amorphous-phase Ga2O3, Ga atom (bonded to 4 O; 3.09 Å from the defect) at an O vacancy (charge 0; the missing O was bonded to 3 Ga; nearest metals Ga at 1.6 Å, Ga at 1.8 Å, Ga at 2.1 Å, Ga at 3.1 Å and Ga at 3.3 Å); HSE06 on r2SCAN geometries (remark: such values missed their lab check; a learned potential made the glass); NQCC C_Q for Ga-71: 18.5 MHz